Sr₄In₂N in #141, r2SCAN-relaxed structure by r2SCAN + Boltzmann transport with a constant relaxation time (remark: this method missed its lab check on Hall coefficients for a constant mean free path; so anisotropic that a polycrystal's value can lie far from the mean) => weak-field ordinary Hall coefficient at 295 K with the magnetic field along the a axis 25.1 ×10⁻¹⁰ m³/C, RH (ordinary, B → 0, B ∥ c, T = 295 K, negative if electron-like) 6.76 ×10⁻¹⁰ m³/C, ordinary Hall effect (OHE) coefficient averaged over orientations at 295 K (weak field, negative for electrons) 19.0 ×10⁻¹⁰ m³/C
indium zinc oxide (amorphous, 1 In per 3 Zn), O atom (bonded to 3 In and 1 Zn at 2.06 to 2.25 Å), defect-free, melt-quenched sample 4 by DFT-r2SCAN (remark: such values missed their lab check; a learned potential made the glass) => ¹⁷O NMR quadrupolar coupling parameter C_Q 3.44 MHz, electric field gradient asymmetry parameter 0.79
HN(CH₃)₂* dissociation to N(CH₃)₂* + H* over Si-terminated HfSi(210) (lattice constants b < c < a) by rev-vdW-DF2 (remark: this method missed its lab check) => barrier height from the adsorbed reactant to the transition state 1.10 eV, transition-state level on the energy profile, with the gas-phase reactant as zero -0.44 eV
β-Si₃N₄(0001) (6.0 NH₂/nm², 6.0 NH/nm²), Zr atom (bonded to 4 Cl, and to N of the surface) of intact adsorbed ZrCl4, coverage = 0.67/nm2 by PBEsol ΔSCF on r2SCAN+rVV10 geometries (remark: its lab check passed, but had no case like this; its calibration, in a metal, may not carry over; less sure, as electrons probably drifted into a level that the hole pulls down; less sure for a transition metal in a compound) => Zr 3d5/2 XPS peak position on a binding-energy scale zeroed at the adsorbate-free surface's vacuum level and calibrated with one measured line 186.19 eV
diamond cubic Si in Fd-3m, In on Si's site next to Zn on Si's site, charge 0, spin 1/2, about Cs symmetry, nucleus: Si with 3 Si at 2.32 to 2.36 Å and 1 In at 2.54 Å, 4.56 Å from the atom with the most spin, mean of 2 alike by r2SCAN on HSE06 geometries (remark: the cell is far too small for this state) => net spin within the atom's Voronoi cell 0.040 electrons
indium gallium oxide (amorphous, 2 In per 1 Ga), 11 non-hydroxyl O atoms (those within 4 Å of the defect) at interstitial H (charge +1; as a hydroxyl; nearest metals Ga at 2.4 Å, In at 2.7 Å, Ga at 2.8 Å, Ga at 3.0 Å and In at 3.2 Å) by DFT-r2SCAN (remark: not checked against measurements; a learned potential made the glass; without the cell's charged background, about 0.2 eV higher per unit of positive charge) => average initial-state O 1s BE shift vs. the same atoms in the defect-free cell 0.08 eV
the reaction AlH(N(CH3)2)* → Al(N(CH3)2)* + H* on W(110) by optB88-vdW//rev-vdW-DF2 (remark: this method puts whole depositions too far uphill) => ΔE_rxn (species adsorbed separately) -0.13 eV
second transition state in the aqueous cleavage of the Si-C bond of Si(OH)3-CH2SiH3 (a cluster model of SiC or SiCO) by F⁻, 6 further explicit waters, etchant at 1 mol/L, associative path; at this point: Si-C breaks and H transfer by ωB97M-V/SMD//B3LYP-D4 => Wiberg index of the scissile Si–C bond to the leaving group 0.15, central Si atomic charge (IAO) 1.95 e, leaving-carbon IAO charge -1.22 e